{"formula": "AlN (wurtzite), Ca content 8.33% and Ti content 8.33% of cation sites", "case": "(0001) film at -3% biaxial strain, one quasi-random Al40Ca4Ti4N48 cell", "xc": "r2SCAN+rVV10", "remark": "not checked against measurements", "longitudinal sound velocity v33^D [km s⁻¹]": 10.56}
{"formula": "wurtzite AlN with Be on 4.17% of the cation sites and O on 4.17% of the anion sites", "case": "stress-free, one quasi-random Al46Be2N46O2 cell", "xc": "DFT-HSE06", "longitudinal sound velocity v33^D [km s⁻¹]": 11.16}
{"formula": "wurtzite GaN with Ca on 8.33% of the cation sites and Ti on 8.33% of the cation sites", "case": "(0001) film at +2% biaxial strain, one quasi-random Ga40Ca4Ti4N48 cell", "xc": "DFT-r2SCAN", "remark": "not checked against measurements", "longitudinal sound velocity v33^D [km s⁻¹]": 7.31}
{"formula": "w-Al0.67Sc0.33N with 12.5% Ti and 4.17% compensating vacancies on the cation sublattice", "case": "stress-free, one quasi-random Al24Sc16Ti6N48 cell", "xc": "DFT-r2SCAN", "longitudinal sound velocity v33^D [km s⁻¹]": 7.85}
{"formula": "wurtzite Al0.75Sc0.25N with Y on 16.7% of the cation sites", "case": "(0001) film at -3% biaxial strain, one quasi-random Al28Sc12Y8N48 cell", "xc": "DFT (LDA)", "remark": "not checked against measurements", "longitudinal sound velocity v33^D [km s⁻¹]": 8.19}
{"formula": "wurtzite-structure GaN with 50% of its cation sites occupied by Gd", "case": "stress-free, one quasi-random Ga24Gd24N48 cell", "xc": "DFT-r2SCAN", "remark": "not checked against measurements", "longitudinal sound velocity v33^D [km s⁻¹]": 5.28}
{"formula": "wurtzite GaN with Gd on 33.3% of the cation sites", "case": "stress-free, one quasi-random Ga32Gd16N48 cell", "xc": "DFT-r2SCAN", "remark": "not checked against measurements", "longitudinal sound velocity v33^D [km s⁻¹]": 5.88}
{"formula": "GaN (wurtzite), Zn content 8.33% and Ge content 8.33% of cation sites", "case": "stress-free, one quasi-random Ga40Zn4Ge4N48 cell", "xc": "DFT-PBEsol", "remark": "not checked against measurements", "longitudinal sound velocity v33^D [km s⁻¹]": 7.81}
{"formula": "wurtzite-structure Al0.67Sc0.33N with 33.3% of its cation sites occupied by Ga", "case": "stress-free, one quasi-random Sc16Al16Ga16N48 cell", "xc": "DFT-HSE06", "longitudinal sound velocity v33^D [km s⁻¹]": 7.88}
{"formula": "wurtzite-structure ZnO with 25% of its cation sites occupied by Be", "case": "(0001) film at 0% biaxial strain, one quasi-random Zn36Be12O48 cell", "xc": "DFT (LDA)", "remark": "not checked against measurements", "longitudinal sound velocity v33^D [km s⁻¹]": 7.12}
{"formula": "GaN (wurtzite), Mg content 4.17% and Ge content 4.17% of cation sites", "case": "stress-free, one quasi-random Ga44Mg2Ge2N48 cell", "xc": "DFT-PBEsol", "remark": "not checked against measurements", "longitudinal sound velocity v33^D [km s⁻¹]": 7.94}
{"formula": "AlN (wurtzite), Mg content 16.7% and Zr content 16.7% of cation sites", "case": "(0001) film at -2% biaxial strain, one quasi-random Al32Mg8Zr8N48 cell", "xc": "r2SCAN+rVV10", "remark": "not checked against measurements", "longitudinal sound velocity v33^D [km s⁻¹]": 9.12}